First-principles data

- Cu4ZnHgGe2S2Se6 (No. 8): MS2 (remark: doubtful: it includes the strain energy of another functional's geometry) ΔHf -0.3 eV atom⁻¹